Simulation summary

ScCuAu4 (P4/mmm) was studied in DFT-r2SCAN, where its real part of the dielectric constant at a wavelength of 633 nm equals -2.5 and its imaginary part of the dielectric function at 633 nm equals 11.
NiAgIn (Cmcm) was studied in DFT-r2SCAN, where its real part of the dielectric constant at a wavelength of 633 nm equals -1.6 and its imaginary part of the dielectric function at 633 nm equals 12.